F-substituted (1.0 N per nm², 3 F per N removed) GaN(10-10) with one F atop each top Ga and one H atop each top N, 0.99 nm² cell; r2SCAN+rVV10 (remark: a rebuilt layer, which a real surface needn't reach; from a provisional projection); mean ICOHP of the intact Ga–N back bonds before modification, for surface Ga bonded to 1 F of the added atoms: -5.69 eV; back-bond strength as mean ICOHP after modification, intact Ga–N bonds of surface Ga bonded to 1 added F: -6.12 eV
Si–O bond cleavage in SiF3-OAl(OH)2(H2O) (aluminum silicate cluster model) by OH⁻ in aqueous solution, 3 further explicit waters, etchant at 1 mol/L, associative path; PBE0-D3(BJ)/SMD//B3LYP-D4 (remark: this method missed its lab check; includes the metal's uptake of water; the metal may hold too few waters; forms with a further bridge, which can be much lower, were left out); Int3 adduct free energy vs. free reactants (25 °C): -65.5 kJ mol⁻¹; relative Gibbs energy of the post-reaction complex (25 °C, separated reactants as zero): -60.5 kJ mol⁻¹
B4 zinc oxide, In-Ag pair (In_{Zn}–Ag_{Zn}), charge +1, spin 1/2, about C1 symmetry, nucleus: O with 3 Zn at 1.94 to 1.99 Å and 1 Ag at 2.06 Å, 2.06 Å from the atom with the most spin; DD-PBE0 on HSE06 geometries; isotropic ¹⁷O hyperfine constant A_iso: -20.8 MHz; ¹⁷O dipolar hyperfine coupling T (A∥ = a_iso + 2T): -25.7 MHz; ¹⁷O nuclear quadrupole coupling e²Qq/h: -2.12 MHz; ∫(ρ↑ − ρ↓) dV over the atom's Voronoi cell: 0.152 electrons
clean monoclinic HfO2(-111) surface, surface O atom (bonded to H and 2 Hf; 0.1 Å above the adsorbate-free surface's top heavy atom) beside reacted tBuOH (split into C4H9O (on Hf) and H (on O)), coverage 0.76 per nm²; r2SCAN+rVV10 (remark: other products may be lower); bonded O–H distance: 0.96 angstrom; length of the shortest oxygen–hafnium bond: 2.16 angstrom; largest bonded O–Hf distance: 2.20 angstrom
amorphous In-Ga-O with In:Ga = 1:1, O atom (bonded to 2 In and 2 Ga; to 2 In and 1 Ga without the defect; 3.67 Å from the defect) at interstitial H (charge -1; as H on metal; nearest metals In at 1.8 Å, In at 2.2 Å, In at 2.5 Å, Ga at 3.0 Å and Ga at 3.2 Å); r²SCAN (remark: such values missed their lab check; a learned potential made the glass; usually not the lowest form at this charge); ¹⁷O quadrupolar coupling constant C_Q: 3.06 MHz; quadrupole asymmetry parameter η: 0.55
clean Co(0001), ordered monolayer of the carboxylic acid C19H38O2 (R-COOH → RCOO* + ½ H2, R = octadecyl), 3.81 molecules per nm², 1 per cell; rev-vdW-DF2; tail gauche bond count: 0 per cell; mean molecule–substrate bond count: 2 per molecule; average O(molecule)–Co(surface) bond distance: 1.97 angstrom
H/Si(100)-(2×1) with one H at each end of every dimer, reaction Si-H* + P(NMe2)3 → Si-P(NMe2)2* + HNMe2 (ligand exchange on a hydrogen-ended surface), 1.18 nm² cell; HSE06-D3(BJ)//r2SCAN+rVV10 (remark: not checked against measurements); activation energy E_a measured from the adsorbed state: 1.18 eV; ΔE_TS (vs. separated reactants): 0.58 eV; effective activation barrier E_eff (maximum height of any state above any preceding state, desorption included): 1.18 eV
the reaction Si2H6* → SiH3SiH2* + H* on Ni-terminated δ-Ni2Si(100) (axes b < a < c) precovered with 5.7 Cl per nm², 1.05 nm² cell; harmonic transition-state theory on optB88-vdW//rev-vdW-DF2 (remark: the same calculation in rev-vdW-DF2 missed its lab check on clean surfaces' barriers; the layer rearranges into a higher form than its reference, and a lower one may exist; it may split as it lands; the barrier may be too high, as the path starts above the reactants' lowest state; the saddle has no imaginary mode on a rigid slab); 200 °C forward rate constant, log10(k/s⁻¹): 5.3; 300 °C forward rate constant, log10(k/s⁻¹): 6.4; 400 °C forward rate constant, log10(k/s⁻¹): 7.2